Calculated properties

1. W3Se5S [Cm]: r2SCAN+D3(BJ) bulk modulus 54 GPa
2. orthorhombic MgNiO3 [Pnma, orthorhombic], (001) face, 4.9 Å film: PBEsol+DMFT largest lasting moment of a d shell in the paramagnet 0.000 μB, largest instantaneous moment of a d shell 1.257 μB